Calculated properties

When Si3Te4 (R-3m, rhombohedral) is calculated with r²SCAN+rVV10 (remark: without LO-TO splitting), the top optical phonon is 323 cm⁻¹.
When Al4SiC4 (P6_3mc, hexagonal) (uniaxially strained by +2.25% along [11-20], zero transverse strain) is calculated with r²SCAN+D3(BJ)-ATM (remark: without LO-TO splitting), the top optical phonon is 918 cm⁻¹.
We ran PBEsol on hafnium niobium nitride (Hf2Nb2N3) (Imm2, orthorhombic) (remark: without LO-TO splitting) and found that its top optical phonon is 610 cm⁻¹.
We ran HSE06 on CaScAu2Ga2 (P-3m1) (at 8 GPa) (remark: without LO-TO splitting) and found that its top optical phonon is 258 cm⁻¹.
When ordered Sn0.5Ge0.5 (P-6m2, hexagonal) is calculated with HSE06 (remark: without LO-TO splitting), the top optical phonon is 260 cm⁻¹.
We ran HSE06 on lutetium aluminum nitride (LuAl2N3) (Imm2, orthorhombic) (remark: without LO-TO splitting) and found that its top optical phonon is 709 cm⁻¹.
We ran PBEsol on ordered Cd0.5Mg0.5S0.75Se0.25 (Pmm2, orthorhombic) (under 3 GPa) (remark: without LO-TO splitting) and found that its top optical phonon is 381 cm⁻¹.
When potassium sodium phosphide (KNa2P) (Pmmn, orthorhombic) (biaxial ε∥ = +0.75%, (001) plane) is calculated with PET-OMAD-S (machine-learned potential) (remark: without LO-TO splitting), the top optical phonon is 227 cm⁻¹.
When the K-Na-Cd-Sn compound KNaCdSn (F-43m, cubic) is calculated with PBEsol (remark: without LO-TO splitting), the top optical phonon is 158 cm⁻¹.
When barium lanthanum bismuth oxide (Ba2LaBiO6) (C2/m, monoclinic) (-4.5% strain applied along the [010] axis) is calculated with PBEsol (remark: without LO-TO splitting), the top optical phonon is 649 cm⁻¹.
We ran HSE06 on CuPd2Sn (Fm-3m) (remark: without LO-TO splitting) and found that its top optical phonon is 176 cm⁻¹.
We ran PBEsol on Al3In4As2Sb5 (R3m, rhombohedral) (remark: without LO-TO splitting) and found that its top optical phonon is 343 cm⁻¹.
When CdGa4Sb4S (R3m) is calculated with r2SCAN (remark: without LO-TO splitting), the top optical phonon is 329 cm⁻¹.
We ran r2SCAN on calcium indium titanium oxide (CaIn2TiO6) (R3, rhombohedral) (under 6 GPa) (remark: without LO-TO splitting) and found that its top optical phonon is 672 cm⁻¹.
We ran PET-OMAD-S (machine-learned potential) on ZrSi2C3 (Imm2, orthorhombic) (+3% strain applied along the [010] axis) (remark: without LO-TO splitting) and found that its top optical phonon is 766 cm⁻¹.
When ordered ZnSn0.75Ge0.25N2 (P1, triclinic) (under 10 GPa) is calculated with r2SCAN (remark: without LO-TO splitting), the top optical phonon is 756 cm⁻¹.
We ran r2SCAN on InB3Sb2As2 (Amm2) (-4.5% biaxial strain in the (001) plane, other dimensions held) (remark: without LO-TO splitting) and found that its top optical phonon is 656 cm⁻¹.
When magnesium palladium antimonide (Mg2Pd3Sb) (P-3m1, trigonal) (biaxial ε∥ = +1.2%, (0001) plane) is calculated with r2SCAN (remark: without LO-TO splitting), the top optical phonon is 259 cm⁻¹.
When scandium iron oxide (ScFeO3) (Amm2, orthorhombic) (at the lattice parameters of TiFeO3) is calculated with HSE06 (remark: without LO-TO splitting), the top optical phonon is 731 cm⁻¹.
We ran r2SCAN on stannite HgCu2GeTe4 (at the lattice parameters of Cu2HgSnTe4) (remark: without LO-TO splitting) and found that its top optical phonon is 205 cm⁻¹.
We ran PBEsol on calcium vanadium zinc fluoride (CaVZnF6) (P312, trigonal) (at the lattice parameters of SrVZnF6) (remark: without LO-TO splitting) and found that its top optical phonon is 389 cm⁻¹.
We ran PBEsol on Ni2Ag3 (R-3m) (remark: without LO-TO splitting) and found that its top optical phonon is 242 cm⁻¹.
We ran SevenNet-0 (machine-learned potential) on NbRu7 (P-6m2) (remark: without LO-TO splitting) and found that its top optical phonon is 230 cm⁻¹.
We ran PBEsol on barium zinc silver germanide (Ba4Zn3AgGe4) (I-42m, tetragonal) (remark: without LO-TO splitting) and found that its top optical phonon is 170 cm⁻¹.